DFT results

| compound | symmetry | case | method | crystallographic density Dx [g/cm³] | cohesive energy [eV atom⁻¹] | DOS at EF [per eV per atom] |
|---|---|---|---|---|---|---|
| Pa₂SbTe | Fm3̄m, #225 | treated as non-magnetic | r2SCAN+rVV10 | 11.62 | 5.39 | 2.14 |